Computed values

According to r2SCAN+rVV10, Bi3Sb in No. 160 has a net spin moment of 0.0 μB/atom. According to DFT-r2SCAN, LaCCl in No. 12 has a B0 of 21 GPa. At the DFT-r2SCAN level, the (013) surface of CdSiAsP in I212121 shows a specific surface energy of 0.8 J/m². At the r2SCAN, intrinsic part, bands filled at 300 K level, Li4MgAu in P3m1 shows a spin Hall conductivity (r2SCAN) of 476 ħ/e S/cm and a SHC for spin along the spin-current direction (r2SCAN) of 155 ħ/e S/cm. According to DFT-r2SCAN, a (301) slab of In2Zn5S8 in No. 119 (remark: may be polar) has a specific surface energy of 0.6 J/m². According to DFT-HSE06, strontium aluminum fluoride in No. 14 has a calculated VBM–CBM gap of 9.9 eV. According to DFT-r2SCAN, Cu3Na3P2 in No. 166 has a largest principal value of the r2SCAN BTE lattice thermal conductivity tensor at 300 K of 1.55 W/m·K. According to DFT-r2SCAN, the (201) surface of Ni3ZnB2 in C2/m (no spin) has a specific surface energy of 2.0 J/m². At the AMSET without the carriers' screening of phonons (r2SCAN's bands fitted to HSE06's, with spin-orbit coupling) level, AgYTe2 in No. 113 shows a polar optical phonon (POP) fraction of intrinsic electron scattering at 900 K of 98 %, an n-type power factor anisotropy at 900 K (AMSET, best-axis peak over worst-axis value at the same doping) of 2.3, a (S²σ)_max along the best-performing axis (n-type, T = 900 K, AMSET) of 35.6 μW/(cm K²), an AMSET n-type conductivity at 900 K for n = 10¹⁹ cm⁻³ of 16 S/cm and an AMSET carrier mobility at an n-type doping level of 10¹⁹ cm⁻³ and T = 900 K of 10 cm² V⁻¹ s⁻¹. According to strained cells' levels (r2SCAN, without spin-orbit coupling), Bi2OSe2 in No. 12 (temperature: 600, bands: hse06, carriers: electrons, doping: 19) has an electron deformation potential of 2.4 eV. At the DFT-r2SCAN level, Au2Pt3 in No. 166 shows a net spin moment of 0.0 μB/atom. At the r2SCAN, with independent particles level, Al3ZnHf2 in No. 166 shows a 193 nm k value of the film of 2.61, a n (film, λ = 193 nm) of 1.38 and a layer thickness d (OD = 3, λ = 193 nm) of 42 nm. At the DFT-r2SCAN level, Rh2Nb in No. 65 shows a minimum over directions of the r2SCAN phonon-limited resistivity ρ at 300 K of 15.18 uOhm cm. According to DFT-HSE06, AlK3Te3 in No. 14 has an enthalpy of formation of -1.1 eV/atom. According to DFT-r2SCAN, a (110) slab of V2InO5 in No. 63 has an electron work function of 4.1 eV. At the rev-vdW-DF2 level, IrAcI in No. 129 shows an enthalpy of formation of -0.8 eV/atom. At the r2SCAN+rVV10 level, CdMgS2 in No. 115 shows a G-modulus of 18 GPa and an elastic modulus (E) of 49 GPa. According to DFT-r2SCAN, Cu2ThAs2 in No. 62 has a density of 9.00 g cm⁻³, a ΔE vs. competing phases of -11 meV atom⁻¹, a cohesive energy Ec of 4.66 eV/atom and a DOS at EF of 0.08 per eV per atom. At the DFT-r2SCAN level, Ca3Ga4 in Immm shows a net spin moment of 0.0 μB/atom. At the DFT-r2SCAN level, a (110) slab of TiMnMgO4 in No. 74 shows an ionization potential of 3.8 eV. At the a fit to the RPA's screening (on r2SCAN's bands) level, Hg4MgTe5 in No. 82 shows an inverse screening length of 1.11 Å⁻¹. At the r2SCAN+rVV10 level, In2Te2S in No. 160 shows a B0 of 28 GPa. At the DFT-r2SCAN level, Sn3NiDy3 in No. 12 (remark: 4f moments left out) shows a net spin moment of 0.0 μB/atom. At the DFT-HSE06 level, Pb2ZnCdAs4 in No. 82 shows a calculated VBM–CBM gap of 0.0 eV. According to DFT-r2SCAN, Sn4Rh4Ca3 in No. 217 has an atomic volume of 23 Å3/atom. According to DFT-r2SCAN, Ni5Li2O9 in No. 1 has a G-modulus of 65 GPa and an elastic modulus (E) of 164 GPa. According to r2SCAN+rVV10, Hf4ZrC5 in I4/m has a net spin moment of 0.0 μB/atom. At the r2SCAN+rVV10 level, ZnOsSc2 in No. 225 shows an atomic volume of 17 Å3/atom. According to DFT-r2SCAN, KAu3Cd4 in P4/mmm has a G-modulus of 9 GPa and an elastic modulus (E) of 27 GPa. At the r2SCAN+rVV10, with independent particles level, SnGaDy2 in No. 11 shows a 193 nm k value of the film of 2.38 and a n (film, λ = 193 nm) of 1.40. At the r2SCAN with the coupling to phonons level, Zr8C4O3 in No. 166 shows an electronic specific heat coefficient γ calculated with r2SCAN of 14.29 mJ/(mol K²). According to DFT-r2SCAN, Cu3Au-type Pd3Mn has a G-modulus of 56 GPa and an elastic modulus (E) of 150 GPa.